Calculated properties

compound, space group, system, functional, remark, result
(101) surface of α-cristobalite SiO2 with 4.9 Q³ silanols/nm², -, "band of the O-H stretch of OH bonded to Ru (one mode per cell) at the reacting site after the step O-Ru(C5H5)* + H2O → O-Ru(OH)* + CpH (earlier: RuCp2 binds at O-H and loses Cp as CpH), 1.6 nm² per periodic cell", rev-vdW-DF2, not checked against measurements; the product may have lower forms, per-cell infrared absorption intensity for light polarized normal to the surface 21 km/mol
amorphous oxide of In and Zn in the atomic ratio 1:3, -, "O atom (bonded to 1 In and 3 Zn; 3.24 Å from the defect) at an O vacancy with one H 3.0 Å away (charge -1; as H on metal; the missing O was bonded to 1 In and 3 Zn; the metals nearest to the vacant site are Zn at 1.4 Å, Zn at 1.5 Å, In at 2.1 Å, Zn at 2.5 Å and Zn at 3.2 Å)", r2SCAN, "not checked against measurements; a learned potential made the glass; it may ionize in a larger cell; metals trap two of the electrons, and in HSE06 such forms are almost never as stable as charge +1; without the cell's charged background, about 0.2 eV higher per unit of positive charge; with the core hole its sign may differ", O 1s XPS binding energy shift (initial-state approximation) referenced to the mean of all O sites in the defect-free film 0.25 eV; initial-state O 1s core-level shift (CLS) from the same atom's binding energy in the pristine structure 0.13 eV
amorphous In-Ga-Zn oxide (In:Ga:Zn = 1:1:2), -, "Ga atom (bonded to 4 O; 3.89 Å from the defect) at an O vacancy (charge 0; the missing O was bonded to 1 In and 2 Zn; nearest metals Zn at 1.6 Å, Zn at 1.6 Å, In at 2.1 Å, Zn at 2.8 Å and In at 3.0 Å)", HSE06 on r2SCAN geometries, such values missed their lab check; a learned potential made the glass, gallium-71 quadrupolar coupling C_Q -8.2 MHz
gaseous FeBr(CO), -, name: bromo(carbonyl)iron, G0W0@ωB97X-D3(BJ)//ωB97X-D3(BJ), not checked against measurements, "binding energy of occupied level 13, counted from the highest, with levels of like energy grouped 22.7 eV; binding energy of occupied level 14, counted from the highest, with levels of like energy grouped 35.7 eV"
third transition state in the aqueous oxidation of the Si-Si bond of SiF3-SiH2OH (a cluster model of silicon) by H2O2, -, "3 further explicit waters, etchant at 1 mol/L, multistep oxidation; at this point: 2 Si-O bonds form, Si-Si breaks, O-O breaks and H transfer", B3LYP-D4/C-PCM, -, internuclear distance of the scissile Si–Si bond to the leaving group 2.432 angstrom; magnitude of the imaginary vibrational frequency 422 cm⁻¹
ordered Ga0.25Al0.75P, P-43m, "Sr substituting for Al (Sr(Al)), chemically ordered alloy, elemental reservoirs (Δμi = 0 for all species)", rev-vdW-DF2 with HSE06 band edges, not converged with the cell's size; not checked against measurements, defect formation energy E^f for a mid-gap Fermi level 2.02 eV; q minimizing the formation energy E_f(q) at EF = Eg/2 above the VBM -1 e
CH3OH* → CH3* + OH* on C6H6-precovered Mo(321) (1.2 C6H6/nm²), -, slab cell with a surface area of 1.67 nm², harmonic transition-state theory on RPBE//rev-vdW-DF2, any barrier to entering the layer is left out, "log10 of the reactive uptake coefficient at 300 °C, excluding site blocking by the layer -5.6"
H interstitial near the amorphous Al2O3/monolayer MoS2 interface, -, "0.4 Å into the monolayer MoS2 from interface 1, bonded to 1 O at charge +1, bonded to 1 S at charge -1, Fermi level at the VBM of monolayer MoS2, against H2 molecules", HSE06+D3(BJ), one site in one model; its depth differs with its charge; not checked against measurements, "formation energy, charge state +1 -2.57 eV"